Computed values

[GGA-PBEsol] tetragonal BeMgSi2As4 in I-4, tetragonal, neutral V_Si (site 2 of 2), 64-atom cell (remark: doubtful: the moment doesn't fit the electron count, so bands are partly filled on this k-mesh): net spin moment of the cell = 0.693 μB, largest spin moment on one atom = 0.049 μB
[TM] rhombohedral Rh3Ti4 in R-3, rhombohedral, neutral V_Ti (next to 7 Rh and 1 Ti), 28-atom cell, Rh-rich (remark: doubtful: it includes the strain energy of another functional's geometry): formation energy = 1.21 eV
[r2SCAN+rVV10] monoclinic BiCoZr3 in P21/m, monoclinic: volume = 21.0 Å³ per atom
[GGA-PBEsol] orthorhombic Ni5SrP2 in Immm, orthorhombic: volume = 13.3 Å³ per atom
[HSE12s] NbRu2Al in Fm-3m, Ga substituting for Ru, 1 in 16: density of states within about 0.4 eV of the Fermi level = 0.257 states/eV per atom
[HSE12s] orthorhombic Ga5AgCa6 in Cmmm, orthorhombic: density of states within about 0.4 eV of the Fermi level = 0.401 states/eV per atom
[DFT-LDA] rhombohedral Al4InAs4Sb(11-20) surface in R3m, rhombohedral, 8.3 Å film (remark: doubtful: it includes the strain energy of another functional's geometry): surface energy = 0.75 J/m²
[r²SCAN] trigonal Cd2Mg2S3Te in P3m1, trigonal, Sb_Te, 1 in 4: calculated widest gap near the Fermi level = 0.203 eV
[r²SCAN] monoclinic Ti3Hf2C4 in C2/m, monoclinic: density of states within about 0.4 eV of the Fermi level = 0.257 states/eV per atom
[HSE12s] monoclinic Al3Cu8Ni in C2, monoclinic: density of states within about 0.4 eV of the Fermi level = 0.259 states/eV per atom
[PET-OMAD-S (machine-learned potential)] SrMg2PtIn in I4mm: elastic constant C44 = 24.46 GPa, Poisson's ratio (Hill average) = 0.336, longitudinal speed of sound in a polycrystal = 3.404 km/s, transverse speed of sound in a polycrystal = 1.692 km/s, elastic Debye temperature = 195.4 K
[r²SCAN] CaNi2In2 in C2/m, (010) surface, 11.9 Å film: surface energy = 1.10 J/m²
[SevenNet-l3i5 (machine-learned potential)] tetragonal ZnW4Ta5 in P4/mmm, tetragonal: lowest optical phonon at the zone centre (negative if imaginary) = 44.88 cm⁻¹
[r2SCAN+SOC] cubic Bi3Ba in Pm-3m, cubic (remark: doubtful): density of states within about 0.4 eV of the Fermi level = 0.655 states/eV per atom
[GGA-PBEsol] In4P2AsSb in Cm, Se substituting for As (site 2 of 2), 1 in 6 (remark: doubtful): substitution energy = -0.09 eV
[DFT-LDA] trigonal CdNa2STe(11-20) surface in P3m1, trigonal, 4.6 Å film (remark: doubtful: it includes the strain energy of another functional's geometry): surface energy = 0.38 J/m²